Computed values

vdW-DF-cx run on Pt2Pd3Zn2, (100) film, about 13 Å thick (on the ordered crystal's own axes), with Ni for the outermost Pd finished: spin polarisation near the Fermi level = -34.06 %, largest spin moment on one atom = 0.654 μB
r2SCAN+D3(BJ)-ATM run on Ag4Cu4PO5 (C2), two dopants in close proximity finished: spin polarisation near the Fermi level = -11.57 %, largest spin moment on one atom = 0.619 μB
DFT (PBEsol) run on Hf6CuTe2 (hafnium copper telluride), (10-10) film, about 13 Å thick, orientation given in the ordered crystal's axes, with zirconium in place of the outermost hafnium finished: spin polarisation near the Fermi level = -0.33 %
DFT (PBEsol) run on TiAg2Al (P4/mmm), (110) surface, 4.2 Å film (remark: doubtful) finished: spin polarisation near the Fermi level = 0.56 %
r2SCAN+rVV10 run on MnCr2TeO8 (Cmmm) (remark: not the ground state; doubtful: the average over energy may be far from the value at the Fermi level itself, and can even change the other way) finished: spin polarisation near the Fermi level = 89.72 %
DFT-LDA run on Hf2ZrV2Se10 (hafnium zirconium vanadium selenide) (C2/m), sheet, number of layers: 2 (remark: doubtful) finished: spin polarisation near the Fermi level = 84.05 %
DFT (PBEsol) run on Ti-V-Al compound TiVAl2, (100) film, thickness ≈ 8 Å, indexed as {110} in the underlying tetragonal cell, In substituted for the outermost Al (remark: doubtful) finished: spin polarisation near the Fermi level = -4.13 %
DFT (r2SCAN) run on CoNi2InSb (P-6m2), neutral Sb vacancy, 30-atom cell finished: spin polarisation near the Fermi level = -28.57 %, net spin moment of the cell = 9.218 μB, largest spin moment on one atom = 2.032 μB
DFT-LDA run on Fe-Pt-Ni compound FePt3Ni4 (Immm), (010) facet, 5.6-Å-thick slab (remark: doubtful) finished: spin polarisation near the Fermi level = -44.44 %
DFT (PBEsol) run on Pt5Pd (P4/mmm), Fe substituting for Pd, 1 in 4 finished: spin polarisation near the Fermi level = -1.95 %, largest spin moment on one atom = 3.294 μB
r2SCAN+rVV10 run on LaCo2P2 (lanthanum cobalt phosphide) (P4/nmm), (100) facet, 8.0-Å-thick slab finished: spin polarisation near the Fermi level = 2.31 %
DFT (r2SCAN) run on Pt-Ni-Au compound Pt4NiAu (P4/mmm) (remark: doubtful) finished: spin polarisation near the Fermi level = -24.79 %